First-principles data

| Compound | Space group | System | Functional | Remark | Result |
|---|---|---|---|---|---|
| simple cubic antimony | - | - | LDA+SOC | - | mean Fermi velocity 15.61 10⁵ m/s |
| Au2NiAg | F-43m | - | PBE | - | mean Fermi velocity 5.422 10⁵ m/s |
| HfTiN2 | P-6m2 | - | PBE | doubtful | mean Fermi velocity 4.586 10⁵ m/s |
| CrH2 | Fm-3m | - | PBE | not the ground state | mean Fermi velocity 3.300 10⁵ m/s; spin polarisation near the Fermi level 19.98 %; largest spin moment on one atom 0.832 μB |
| IrPt2 | Immm | +3% biaxial strain in the (001) plane, other dimensions held | LDA | - | mean Fermi velocity 3.287 10⁵ m/s |
| CdSnTe2 | P4mm | - | SCAN | doubtful | mean Fermi velocity 4.560 10⁵ m/s |
| GeTiN2 | R-3m | under 15 GPa | WC | - | mean Fermi velocity 3.177 10⁵ m/s |
| ZrTiN2 | P-6m2 | P-6m2 before relaxation | PBE | doubtful | mean Fermi velocity 4.100 10⁵ m/s |
| InCu2 | P-3m1 | fixed AgCu2 cell | LDA | doubtful | mean Fermi velocity 9.343 10⁵ m/s |
| TaNbC2 | P4/mmm | fixed TaNbN2 cell | PBE | doubtful | mean Fermi velocity 8.808 10⁵ m/s |
| B2 IrAl | - | - | LDA | - | mean Fermi velocity 4.241 10⁵ m/s |
| NaBiTe2 | P4/mmm | - | PBE | doubtful | mean Fermi velocity 3.297 10⁵ m/s |
| MnFeSe2 | P-3m1 | - | PBE | - | mean Fermi velocity 2.809 10⁵ m/s; largest spin moment on one atom 3.719 μB |
| Cu3Au-type TiPt3 | - | +1% isotropic strain within the (110) plane | WC | - | mean Fermi velocity 2.740 10⁵ m/s |
| body-centered cubic gold | - | - | rSCAN | - | mean Fermi velocity 14.66 10⁵ m/s |
| barium monosilicide | Cmcm | - | r2SCAN+D4 | doubtful | mean Fermi velocity 2.963 10⁵ m/s |